[LAK on r2SCAN geometries] amorphous InGaZnO4 of low density (5.24 g/cm³), O atom (bonded to 4 In; 3.41 Å from the defect) at interstitial H (charge +1; as a hydroxyl; nearest metals In at 2.6 Å, In at 2.6 Å, In at 2.9 Å, Ga at 3.1 Å and In at 3.1 Å) (remark: such values missed their lab check; a learned potential made the glass): quadrupole coupling C_Q of ¹⁷O = -2.09 MHz
[r2SCAN meta-GGA] amorphous InGaZnO_x (In/Ga/Zn molar ratio 1/3/2), O atom (bonded to 1 In and 2 Ga; 3.33 Å from the defect) at an O vacancy (charge 0; the missing O was bonded to 2 In, 1 Ga and 1 Zn; nearest metals In at 1.4 Å, Ga at 1.6 Å, In at 2.5 Å, Zn at 2.6 Å and Ga at 3.7 Å) (remark: such values missed their lab check; a learned potential made the glass): quadrupole coupling C_Q of ¹⁷O = 4.42 MHz, field-gradient asymmetry η = 0.36